Simulation summary

crystal & system & theory & remark & electronic energy of the product complex relative to the isolated reactants [kJ mol⁻¹] \\
\hline
Si(OH)3-NH2 + H2O reaction in aqueous solution (Si–N cleavage, silicon nitride cluster model) & extra explicit H2O: 4, medium: pure water, mechanism: associative & ωB97M-V/SMD//B3LYP-D4 & this method missed its lab check & -94.6 \\
the aqueous cleavage of the Si-N bond of Si(OH)3-N(SiH3)2 (a cluster model of silicon nitride) by NH2OH (by its O) & 3 further explicit waters, etchant at 1 mol/L, associative path & ωB97M-V/SMD//B3LYP-D4 & this method missed its lab check & -55.2 \\
Si-N hydrolysis in Si(OSiH3)2(NH2)-NHSiH3 (SiON cluster model, aqueous, H3PO4-assisted) & 1 M etchant, 3 more waters treated explicitly, associative channel & ωB97M-V/SMD//B3LYP-D4 & this method missed its lab check & -115.5 \\
reaction of HF with Ge(SiH3)(OH)2–SiH3 (model compound for SiGe) that cleaves the Ge–Si linkage in aqueous solution & 1 M etchant, 3 more waters treated explicitly, associative channel & ωB97M-V/SMD//B3LYP-D4 & this method missed its lab check & -69.7 \\
the aqueous cleavage of the Si-O bond of Si(OH)2-O in the ring Si(OH)2O(SiH2O)2 (a cluster model of strained SiO2) by water (helped by H3PO4) & 3 further explicit waters, etchant at 1 mol/L, associative path & ωB97M-V/SMD//B3LYP-D4 & this method missed its lab check & -52.1 \\
aqueous reaction Si(OH)3-N(SiH3)2 + H2F3⁻ (Si–N scission, SiN_x cluster model) & 1 M etchant, 3 more waters treated explicitly, associative channel & ωB97M-V/SMD//B3LYP-D4 & this method missed its lab check & -92.2 \\
reaction of H3PO4 with Si(OH)3–OSiH3 (model compound for SiO2) that cleaves the Si–O linkage in aqueous solution & 1 M etchant, 3 more waters treated explicitly, associative channel & ωB97M-V/SMD//B3LYP-D4 & this method missed its lab check & -39.1 \\
NH4⁺-assisted Ge–O cleavage by aqueous HF2⁻ in the Ge(OH)3-OGe(OH)3 model of GeO2 & 3 additional explicit water molecules, 1 M preassociated etchant, associative pathway & ωB97M-V/SMD//B3LYP-D4 & this method missed its lab check & -67.5 \\
Ge-O bond breaking by H2O in the water-solvated GeCl3-OGeH3 cluster model of GeO2 & extra explicit H2O: 3, medium: pure water, mechanism: associative & ωB97M-V/SMD//B3LYP-D4 & this method missed its lab check & -20.4 \\
breaking of the Ga-O bond by aqueous F⁻ in gallium silicate modeled as the cluster Ga(OH)2(H2O)-OSi(OH)3 & 3 additional explicit water molecules, 1 M etchant, pathway in which the metal first binds the incoming group & ωB97M-V/SMD//B3LYP-D4 & this method missed its lab check; includes the metal's uptake of water; the metal may hold too few waters; forms with a further bridge, which can be much lower, were left out & -99.1 \\
the aqueous cleavage of the Si-O bond of SiF-O at a corner of the cage Si4O6, whose other corners bear H (a cluster model of SiO2) by water & 3 further explicit waters, in pure water, associative path & ωB97M-V/SMD//B3LYP-D4 & this method missed its lab check & -109.6 \\
aqueous cleavage of the Sc-N bond of Sc(OH)2(H2O)-NHSc(OH)2(H2O) (a cluster model of ScN) by H2O2 (keeping its O-O bond) & 3 additional explicit water molecules, 1 M etchant, pathway in which the metal first binds the incoming group & ωB97M-V/SMD//B3LYP-D4 & this method missed its lab check; includes the metal's uptake of water; the metal may hold too few waters; forms with a further bridge, which can be much lower, were left out & -185.9 \\
H3PO4-promoted Si–N hydrolysis of the silicon nitride model cluster Si(NH2)2(OH)-NH2 in water & 1 M etchant, 3 more waters treated explicitly, associative channel & ωB97M-V/SMD//B3LYP-D4 & this method missed its lab check & -207.2 \\
HF-mediated Si–O bond scission in aqueous Si(OH)3-OGa(OH)2(H2O) (a molecular model of gallium silicate) & 1 M etchant, 3 more waters treated explicitly, associative channel & ωB97M-V/SMD//B3LYP-D4 & this method missed its lab check; includes the metal's uptake of water; the metal may hold too few waters; forms with a further bridge, which can be much lower, were left out & -74.1 \\
combined attack of H3PO4(aq) and H3O⁺(aq) that cleaves the Si–N bond in silicon nitride modeled as the cluster Si(NH2)3-NH2 & 3 additional explicit water molecules, 1 M preassociated etchant, associative pathway & ωB97M-V/SMD//B3LYP-D4 & this method missed its lab check & -281.4 \\
Si(OSiH3)2(NH2)-NHSiH3 + F⁻ reaction in water (Si–N cleavage, silicon oxynitride cluster model) & 1 M etchant, 3 more waters treated explicitly, associative channel & ωB97M-V/SMD//B3LYP-D4 & this method missed its lab check & -78.7 \\
the aqueous cleavage of the Si-O bond of Si(OSiH3)2(OH)-OH (a cluster model of SiO2) by HF & 3 further explicit waters, etchant at 1 mol/L, associative path & ωB97M-V/SMD//B3LYP-D4 & this method missed its lab check & -55.6 \\
the aqueous cleavage of the Si-O bond of SiF2-O in the ring SiF2O(SiH2O)4 (a cluster model of SiO2) by water (helped by H3PO4) & 3 further explicit waters, etchant at 1 mol/L, associative path & ωB97M-V/SMD//B3LYP-D4 & this method missed its lab check & -43.3 \\
neutral aqueous hydrolysis of Si(OH)F2-F at the Si–F bond & extra explicit H2O: 3, medium: pure water, mechanism: associative & ωB97M-V/SMD//B3LYP-D4 & this method missed its lab check & -28.4 \\
reaction of HF with Ga(OH)2(H2O)–PH2 (model compound for GaP) that cleaves the Ga–P linkage in aqueous solution & 4 additional explicit water molecules, 1 M etchant, pathway in which the metal first binds the incoming group & ωB97M-V/SMD//B3LYP-D4 & this method missed its lab check; includes the metal's uptake of water; the metal may hold too few waters & -90.0 \\
acid hydrolysis of the Si–N bond of Si(NH2)2-NH in the Si(NH2)2NH(SiH2NH)2 ring (silicon nitride cluster model) with H3O⁺ in aqueous solution & 1 M etchant, 3 more waters treated explicitly, associative channel & ωB97M-V/SMD//B3LYP-D4 & this method missed its lab check & -202.1 \\
the aqueous cleavage of the Si-O bond of Si(OH)3-OSiH3 (a cluster model of SiO2) by water (helped by H2PO4⁻) & 3 further explicit waters, etchant at 1 mol/L, associative path & ωB97M-V/SMD//B3LYP-D4 & this method missed its lab check & -36.9 \\
aqueous cleavage of the Si-O bond of SiF3-OSO2OH (a cluster model of SiO2 in sulfuric acid) by H3PO4 & 1 M etchant, 3 more waters treated explicitly, associative channel & ωB97M-V/SMD//B3LYP-D4 & this method missed its lab check & -121.0 \\
aqueous-phase scission of the yttrium–oxygen bond in Y(OH)2(H2O)-OY(OH)2(H2O) (a molecular model for Y2O3) by the HF2⁻ ion & 3 additional explicit water molecules, 1 M etchant, pathway in which the metal first binds the incoming group & ωB97M-V/SMD//B3LYP-D4 & this method missed its lab check; includes the metal's uptake of water; the metal may hold too few waters; forms with a further bridge, which can be much lower, were left out & -199.9 \\